vapor-phase ligand metathesis of NbF₅ with SiH₂Cl₂ giving NbHF₄ and SiHCl₂F by r2SCAN-D4//ωB97X-D3(BJ) (remark: not checked against measurements) -> singlet TS enthalpy relative to isolated reactants (T = 298 K) 55.8 kJ/mol
Ru (0001), bare, reaction RuO4 → RuO3* + O* at a full inhibitor layer of acetylacetone (enol) (bound by Hacac → C5H7O2* + ½ H2; 2.5 per nm²), 1.57 nm² surface unit cell, gas-phase pressure of 10 Pa by transition-state theory on r2SCAN+rVV10 (remark: not checked against measurements; the inhibitors move aside, over an unknown barrier; with estimated vibrations) -> log10 of the net rate per site in s⁻¹ at 150 °C, ignoring competing reactions 4.3, log10 of the net rate per site in s⁻¹ at 250 °C, ignoring competing reactions 4.3, log10 of the net rate per site in s⁻¹ at 350 °C, ignoring competing reactions 4.2
Nb₄N₃ (I4/mmm), vacancy-assisted Ru migration, on the Nb sublattice, in a pair with one Nb vacancy by RPBE on r2SCAN geometries (remark: not checked against measurements) -> solute–vacancy binding enthalpy at 0 K (positive when the pair is bound) 0.10 eV
gas-phase dissociation AlMe3(NCMe)⁺ → AlMe2(NCMe) + CH3⁺, NCMe: acetonitrile by ωB97M-V//ωB97X-D3(BJ) (remark: not checked against measurements) -> ΔE of dissociation at 0 K 5.27 eV
the reaction SiBrI2* → SiI2* + Br* on Si-terminated tetragonal WSi2(112) by harmonic transition-state theory on RPBE//rev-vdW-DF2 (remark: the saddle has no imaginary mode on a rigid slab) -> log10(kf/s⁻¹) at 200 °C 11.4, log10(kf/s⁻¹) at 300 °C 11.6, log10(kf/s⁻¹) at 400 °C 11.7
amorphous 1:1:2 indium-gallium-zinc oxide, In atom (bonded to 6 O at 2.08 to 2.27 Å), melt-quench model no. 1, without defects by r2SCAN with semicore states (remark: such values missed their lab check, which had only other elements; a learned potential made the glass) -> QCC C_Q for In-115 -177 MHz
the reactant complex of the gas-phase addition MoO2(acac)2 + H2O → MoO(acac)2(OH)2, singlet; acac: acetylacetonate by PW6B95-D3(BJ)//ωB97X-D3(BJ) (remark: not checked against measurements) -> enthalpy minus the summed enthalpies of the isolated reactants, all at 298 K -28.1 kJ/mol
gaseous AlClI, name: chloroiodoaluminium by B2GP-PLYP-D3(BJ)//ωB97X-D3(BJ) (remark: not checked against measurements) -> vertical ionisation energy (VIE) 8.28 eV, electron affinity (vertical) 1.81 eV, adiabatic electron affinity 2.42 eV, E(neutral) − E(anion) at the anion's equilibrium geometry 2.86 eV
wz-GaN with a cation-site In concentration of 33.3%, (0001)-oriented film at -1% biaxial strain, single Ga₃₂In₁₆N₄₈ special quasirandom structure, lowest unconstrained polarization-switching path found for 48 formula units by HSE06 on r2SCAN+rVV10 geometries (remark: not checked against measurements) -> transition-state energy for polarization switching, relative to the initial polar state 104.2 meV per formula unit
aqueous deprotonation reaction [Zn(H₂PO₄)(H₂O)₅]⁺ → [Zn(HPO₄)(H₂O)₅] + H⁺, ligand, in any protonation state: phosphate by r2SCAN-D4/SMD//B3LYP-D4 with 12 explicit outer waters (remark: the same calculation in ωB97M-V/SMD missed its lab check; the method's mean absolute error on like measurements is 2.6 log units) -> pK_a at 25 °C 0.0
2H-molybdenum disulphide (P6₃/mmc), K interstitial defect (Kᵢ) by r2SCAN+rVV10 with HSE06 band edges (remark: a lower state may be missing) -> q_max (stable charge states) 1 e, lowest charge state that is stable 0.00 e
TiCl₄ on fluorinated β-Ga₂O₃(010) (2.9 terminal F and 8.7 bridging F per nm²), undissociated, 0.73 molecules/nm² by ωB97M-V//r2SCAN+rVV10 (remark: not checked against measurements; the surface is metastable, as it has a lower form) -> binding energy to the surface (negative if bound) -1.44 eV
β-silicon nitride, pair made of Ti replacing Si and a N vacancy (Ti_Si–V_N), charge -3, spin 1, on the N site with 3 Si at a mean 1.74 Å, about Cs symmetry, nucleus: Si with 4 N at 1.65 to 1.76 Å, 3.31 Å from the atom with the most spin, mean of 2 alike by DD-PBE0 on HSE06 geometries (remark: the ground state is unsure) -> Voronoi spin population of the atom 0.011 electrons
monoclinic zirconium dioxide, diffusion of the N_O-V_O complex, path: the lowest for long-range travel along one line, charge -1 by r2SCAN (remark: a rival form or path lies close; not checked against measurements) -> activation energy for migration under hydrostatic strain, volume change -1.5% 2.676 eV, activation energy for migration under hydrostatic strain, volume change +1.5% 2.754 eV, activation energy for migration under -2% biaxial strain in the (001) plane 2.702 eV, activation energy for migration under +2% biaxial strain in the (001) plane 2.697 eV, migration barrier Em, uniaxially stressed along [100] to -1% strain 2.688 eV, migration barrier Em, uniaxially stressed along [100] to +1% strain 2.726 eV
amorphous Al₂O₃ surface at a coverage of 7.2 OH per nm², Si atom (in I3Si; bonded to 3 I, and to O of the surface) of reacted SiI4 (split into I3Si (on O) and I (with no bond to the surface)), at a coverage of 0.90/nm² by PBEsol ΔSCF on r2SCAN+rVV10 geometries (remark: its lab check passed, but had no case like this; one small patch, and a learned potential made the glass; the surface is metastable, as it has a lower form; other products may be lower) -> Si 2p3/2 BE (vs. E_vac of the adsorbate-free surface, one-point calibration to experiment) 107.65 eV
MoSi2, (210) surface, C11b structure, unreconstructed, vicinal to (110) by PBEsol (remark: not checked against measurements) -> γ_surf 2.70 J m-2
native cobalt oxide, modelled as wurtzite CoO(0001) with 5.7 bridging OH/nm², reaction aniline → NHPh* + H* (by N-H scission), 1.40 nm² supercell by HSE06-D3(BJ)//r2SCAN+rVV10 (remark: not checked against measurements) -> reaction energy to the adsorbed products, relative to the separated reactants -0.92 eV
amorphous Ga-Zn oxide (Ga:Zn = 1:5), O atom (bonded to 4 Zn; 3.08 Å from the defect) at an O vacancy holding one H (charge +1; as H on metal; the missing O was bonded to 4 Zn; nearest metals Zn at 1.8 Å, Zn at 1.9 Å, Zn at 1.9 Å, Zn at 2.7 Å and Ga at 3.8 Å) by HSE06 on r2SCAN geometries (remark: such values missed their lab check; a learned potential made the glass; the sign means little, as η is near 1) -> nuclear quadrupole coupling constant C_Q of ¹⁷O 1.87 MHz
amorphous 2:1:1 indium-gallium-zinc oxide, In atom (bonded to 5 O; 3.34 Å from the defect) at interstitial H (charge -1; as H on metal; nearest metals Ga at 1.6 Å, Zn at 2.4 Å, In at 2.7 Å, In at 3.3 Å and In at 3.3 Å) by HSE06 on r2SCAN geometries (remark: such values missed their lab check, which had only other elements; a learned potential made the glass; usually not the lowest form at this charge) -> QCC C_Q for In-115 173 MHz
wurtzite aluminum nitride, Si replacing N (Si_N), total magnetic moment 3 μB for q = +2 and 2 μB for q = +1 by r2SCAN (remark: the spin is unsure; this method missed its lab check) -> ε(2+/1+) − Ev 1.14 eV, Ec − ε(2+/1+) 3.77 eV
interstitial Cu in amorphous WSi₂, atom relaxed after insertion at the largest voids, unweighted mean over sites by r2SCAN (remark: a learned potential made the glass) -> Bader charge of Cu at the transition state of the easiest hop -0.23 e, VB(Cu) at the TS of the lowest-Ea hop 12.8 Å³, local magnetic moment of Cu at the transition state of the lowest-barrier jump 0.0 μB, nearest-neighbor distance of Cu at the saddle point of the lowest-barrier hop 2.27 Å
tungsten (W) (Im-3m), F–vacancy complex, F in 5-fold W coordination by r2SCAN -> shortest F-W interatomic distance 2.21 Å, F–vacancy distance (vacancy on the nearest ideal W site) 1.03 Å
the second intermediate in the aqueous cleavage of the Si-N bond of SiCl(OH)2-NHSiH3 (a cluster model of nitride with leftover Cl) by water (helped by H3PO4), 3 further explicit waters, etchant at 1 mol/L, associative path; at this point: adduct by B3LYP-D4/C-PCM -> distance between the central Si and the leaving N 1.908 Å
gaseous n-Si4H10⁻, doublet, anion of: tetrasilane by ωB97X-D3(BJ) -> charge on each SiH₃ unit by Hirshfeld partitioning -0.26 e, charge on each SiH₂ unit by Hirshfeld partitioning -0.24 e, sum of Hirshfeld atomic spin populations within each SiH₃ group 0.22, sum of Hirshfeld atomic spin populations within each SiH₂ group 0.28